Computed values

| Compound | System | Method | Remark | Result |
|---|---|---|---|---|
| fcc Cu Σ11 (113)[1-10] symmetric tilt GB with Al at the boundary | substitutional at Cu site, 4.72 solute atoms/nm² | PBEsol + Landauer transport | the same calculation in r2SCAN missed its lab check on pure metals' clean boundaries; may not be converged | solute-induced increase in specific grain boundary resistance 0.0936 fΩ m²; RA 0.159 fΩ m²; mean electron reflection probability 15.3 %; area-normalised Landauer conductance, G/A 0.9628 ×10¹⁵ S/m² |
| H interstitial at the asymmetric 70° (10 -6 -4 1)/(8 -6 -2 -9) grain boundary in hcp Ru | position 14 in the MLIP stability order of 112 sites (most stable = 1), coverage of 0.99 solute atoms per nm² | LAK + Landauer transport | the same calculation in r2SCAN missed its lab check on pure metals' clean boundaries | solute-induced increase in specific grain boundary resistance 0.011 fΩ m²; RA 0.776 fΩ m²; mean reflection coefficient for electrons arriving from the (10 -6 -4 1) grain 52.2 %; mean reflection coefficient for electrons arriving from the (8 -6 -2 -9) grain 57.9 %; area-normalised Landauer conductance, G/A 0.7098 ×10¹⁵ S/m² |
| fcc Rh Σ11 (113)[1-10] symmetric tilt GB with W at the boundary | substitutional at Rh site, 2.78 solute atoms/nm² | LAK + Landauer transport | the same calculation in r2SCAN missed its lab check on pure metals' clean boundaries; the solute hardly binds there; the solute's site lies off the boundary plane; may not be converged | solute-induced increase in specific grain boundary resistance 0.121 fΩ m²; RA 0.307 fΩ m²; mean electron reflection probability 42.3 %; area-normalised Landauer conductance, G/A 1.376 ×10¹⁵ S/m² |
| substitutional Mn on the Mo site at the (112)[1-10] symmetric tilt grain boundary of C11b MoSi2 | 4.89 solutes per nm² of boundary | r2SCAN + Landauer transport | this method missed its lab check on pure metals' clean boundaries; the functionals differ widely on the added resistance; what a magnetic solute adds depends strongly on the functional; the functionals differ on the solute's moment; may not be converged; sensitive to the cell, as the crystal has few channels | solute-induced increase in specific grain boundary resistance 4.7 fΩ m²; RA 19.6 fΩ m²; mean electron reflection probability 71.8 %; area-normalised Landauer conductance, G/A 0.03672 ×10¹⁵ S/m² |
| S at the Σ5 (310)[001] symmetric tilt boundary in body-centred cubic Mo | interstitial, 1.27 solute atoms/nm² | LAK + Landauer transport | the same calculation in r2SCAN missed its lab check on pure metals' clean boundaries; may not be converged | solute-induced increase in specific grain boundary resistance 0.115 fΩ m²; RA 0.818 fΩ m²; mean electron reflection probability 49.2 %; area-normalised Landauer conductance, G/A 0.6010 ×10¹⁵ S/m² |
| C at the grain boundary of a Σ7 (321)[-111] symmetric tilt bicrystal of fcc Ir | interstitial, 3.62 solute atoms/nm² | r2SCAN + Landauer transport | this method missed its lab check on pure metals' clean boundaries; the functionals differ widely on the added resistance; may not be converged | solute-induced increase in specific grain boundary resistance -0.079 fΩ m²; RA 0.676 fΩ m²; mean electron reflection probability 57.5 %; area-normalised Landauer conductance, G/A 0.8513 ×10¹⁵ S/m² |
| Σ3 (112)[1-10] symmetric tilt grain boundary of CsCl-structured NiAl with substitutional Mg on Al sites | 4.98 solutes per nm² of boundary | r2SCAN + Landauer transport | this method missed its lab check on pure metals' clean boundaries; may not be converged | solute-induced increase in specific grain boundary resistance 0.081 fΩ m²; RA 0.372 fΩ m²; mean electron reflection probability 28.0 %; area-normalised Landauer conductance, G/A 0.7540 ×10¹⁵ S/m² |
| phosphorus substituted for nickel at the (101) twin boundary in MnP-structured NiSi | 1.98 solutes per nm² of boundary | r2SCAN + Landauer transport | this method missed its lab check on pure metals' clean boundaries; a lower structure may exist; may not be converged | solute-induced increase in specific grain boundary resistance -0.23 fΩ m²; RA 1.45 fΩ m²; mean electron reflection probability 47.5 %; area-normalised Landauer conductance, G/A 0.3281 ×10¹⁵ S/m² |
| P-for-Ti substitution at the (011) twin boundary of C54-TiSi2 | solute coverage 0.88 nm⁻², axes a < b < c | PBEsol + Landauer transport | the same calculation in r2SCAN missed its lab check on pure metals' clean boundaries; may not be converged | solute-induced increase in specific grain boundary resistance 0.323 fΩ m²; RA 1.11 fΩ m²; mean electron reflection probability 40.3 %; area-normalised Landauer conductance, G/A 0.3647 ×10¹⁵ S/m² |
| symmetric (101)[010] tilt GB in CuAl2 (θ phase) decorated with O interstitials | 1.08 solutes per nm² of boundary | r2SCAN + Landauer transport | this method missed its lab check on pure metals' clean boundaries; a lower structure of the clean boundary exists | solute-induced increase in specific grain boundary resistance 0.066 fΩ m²; RA 0.735 fΩ m²; mean electron reflection probability 41.8 %; area-normalised Landauer conductance, G/A 0.5685 ×10¹⁵ S/m² |
| Σ3 (112)[1-10] symmetric tilt grain boundary of CsCl-structured RuAl with substitutional P on Ru sites | 4.59 solutes per nm² of boundary | LAK + Landauer transport | the same calculation in r2SCAN missed its lab check on pure metals' clean boundaries; the solute changed the boundary's structure; may not be converged | solute-induced increase in specific grain boundary resistance 1.57 fΩ m²; RA 2.27 fΩ m²; mean electron reflection probability 75.6 %; area-normalised Landauer conductance, G/A 0.3334 ×10¹⁵ S/m² |
| Sc substituting for Al at the Σ5 (210)[001] symmetric tilt grain boundary in L12 Al3Sc | 2.68 solute atoms per nm² | LAK + Landauer transport | the same calculation in r2SCAN missed its lab check on pure metals' clean boundaries; may not be converged | solute-induced increase in specific grain boundary resistance 0.55 fΩ m²; RA 2.11 fΩ m²; mean electron reflection probability 54.8 %; area-normalised Landauer conductance, G/A 0.2598 ×10¹⁵ S/m² |